hexagonal MoP, (101̄1) surface plane; DFT-r2SCAN; molecular NH₃ adsorption energy (DFT, r2SCAN): -1.09 eV